Simulation summary

crystal	space group	case	theory	net spin moment [μB per atom]
β-MnO2	-	-0.5% biaxial strain in the (001) plane	LDA	0.0
CrTaO4	Pmn2_1	spins ferromagnetic	vdW-DF-C09	0.5
LaMnPS	P4/nmm	at 8 GPa	r2SCAN+rVV10	0.5
VNiP	F-43m	+2.4% shear strain between [001] and [110]	LDA	0.6
Cu2CoSnSe4	C2	-	HSE06	0.0
antiperovskite Co3InN	-	-	RPBE	0.6
TiVO4	I-4m2	-3% biaxial strain in the (110) plane, other dimensions held	PBE	0.2
CoNiCu2	P4mm	-3.6% biaxial strain in the (001) plane	r²SCAN	0.6
Fe3AlO6	R3	+0.8% uniaxial strain along [0001]	PBE	0.5
AgLiMnS2	I-4m2	on the lattice of AgLiZnS2	PBEsol	0.9
CuO2	Fd-3m	-	PBE	0.3
SrFe2HfO6	R3	+3% biaxial strain in the (0001) plane	r2SCANh	0.0